When an O vacancy holding one H in amorphous InGaZnO4 of low density (4.75 g/cm³) (mean over sites) is calculated with DD-PBE0 (remark: a learned potential made the glass; not checked against measurements), the ΔE‡ of the lowest-barrier hop from H on metal to hydroxyl, defect charge +1 is 1.35 eV and the lowest saddle-point energy relative to the initial site for one H hop between metals, q = +1 is 1.65 eV.

When the gas-phase dissociative electron attachment e⁻ + SnOI2 → SnOI⁻ + I is calculated with CCSD(T)//ωB97X-D3(BJ) (remark: not checked against measurements), the thermochemical threshold at 0 K is -1.59 eV.

When Rh2Ge (Pnma) (r2SCAN-optimized geometry with lattice parameters b < a < c) is calculated with r2SCAN, the G/A (ballistic) across (001) is 0.543 ×10¹⁵ S/m², the G/A (ballistic) across (100) is 0.491 ×10¹⁵ S/m², the G/A (ballistic) across (010) is 0.478 ×10¹⁵ S/m², the G/A (ballistic) across (110) is 0.486 ×10¹⁵ S/m², the G/A (ballistic) across (101) is 0.521 ×10¹⁵ S/m² and the G/A (ballistic) across (011) is 0.514 ×10¹⁵ S/m².

When body-centered cubic elemental magnesium is calculated with r2SCAN (remark: not checked against measurements; the lattice has imaginary phonons at 295 K in one or more functionals), the squared free-carrier (Drude) plasma energy is 68.3 eV².

We ran r2SCAN on carbon interstitial at the Σ5 (210)[001] symmetric tilt GB in NiAl (CsCl structure type) (energetically preferred interstitial position, 0.73 nm² of boundary area per solute atom) (remark: not checked against measurements) and found that its segregation energy relative to an interstitial site in bulk NiAl (negative = favourable) is -1.97 eV.

We ran r2SCAN on PBEsol geometries on Al randomly substituted for Cu in copper dialuminide (I4/mcm) (Cu-site fraction 36%, overall site fraction 11.9/100) and found that its approximate Cu share of the projected DOS at the Fermi level is 40 % and its approximate Al share of the projected DOS at the Fermi level is 60 %.

We ran harmonic transition-state theory on rev-vdW-DF2 on the bond scission of adsorbed RuH(PF2) that gives Ru(PF2)* and H* on ruthenium (0001) (remark: this method missed its lab check on barriers) and found that its log10 of the forward rate constant in s⁻¹ at 200 °C is 12.2, its log10 of the forward rate constant in s⁻¹ at 300 °C is 12.3, its log10 of the forward rate constant in s⁻¹ at 400 °C is 12.4 and its log10 of the site-normalized backward rate constant in s⁻¹ at unit coverages, 300 °C is 12.4.

We ran r2SCAN+rVV10 on Pca2₁ HfO2 with 9.38% Be on cation sites, compensated by vacancies on 4.69% of O sites (cell and ions relaxed to zero stress, single Hf29Be3O61 SQS cell) (remark: not checked against measurements; the polar phase is strongly distorted; a more distorted form of the stress-free polar phase is lower) and found that its average high-frequency dielectric constant ε∞ is 4.51.

We ran ωB97M-V/SMD//B3LYP-D4 on the first intermediate in the aqueous cleavage of the Si-Si bond of Si(OH)3-SiH2OH (a cluster model of silicon) by F⁻ (3 further explicit waters, etchant at 1 mol/L, associative path; at this point: adduct) and found that its Wiberg bond order between the central Si and the leaving Si is 0.84, its q_IAO(central Si) is 1.52 e, its IAO charge on the leaving Si is 0.71 e and its Wiberg index of the Si–F bond just formed is 0.41.

When NH2 on the (111) surface of nickel is calculated with RPBE//rev-vdW-DF2 (remark: the same calculation in rev-vdW-DF2 missed its lab check), the ΔE_form (ref. NH3(g) and H2(g)) is 0.13 eV.

When Ca-Zr co-doped wurtzite AlN with 25% Ca and 25% Zr on the cation sites (no applied stress, one quasirandom Al24Ca12Zr12N48 supercell, single-domain homogeneous reversal by way of the h-BN-type structure) is calculated with LDA (remark: the same calculation in r2SCAN+rVV10 missed its lab check; real films switch at far lower fields), the intrinsic Ec from the steepest slope of the path (forward) is 8.6 MV/cm and the intrinsic coercive field for backward switching, from the steepest slope of the energy path is 9.0 MV/cm.

We ran r2SCAN+rVV10 on a tetragonal BaTiO3(001) thin film (space group P4mm) with platinum (001) top and bottom electrodes shorted together (16 cation planes thick, ending in TiO2 below and BaO above, fcc Pt strained to fit the film, abrupt single-domain model, polarized toward the top interface) (remark: not checked against measurements) and found that its out-of-plane electric field in the film (negative when opposite to the polarization) is 2.0 MV/cm.